Calculated properties

Within r²SCAN, a (201)-oriented surface of MnRhGe (Pnma, no. 62) is found to have a γ_surf of 1.50 J/m^2.

Within HSE06, ZnInAsTe (Pmn21, no. 31) is found to have a calculated smallest valence-to-conduction band separation at the same k-point of 1.14 eV, a calculated energy gap including spin-orbit interaction of 0.93 eV, a calculated density of 5.53 g/cc and an energy above the convex hull of competing phases of 11 meV atom⁻¹.

NaAuTe (P63/mmc, no. 194) was studied in r²SCAN, where its bulk modulus K equals 36 GPa.

Within r²SCAN+rVV10, Sc3SnO (Pm-3m) is found to have a calculated density of 5.19 g/cc, an energy above the convex hull of competing phases of 66 meV atom⁻¹, a cohesive energy of 5.45 eV per atom and an electronic density of states at the Fermi level N(E_F) of 1.01 per eV per atom.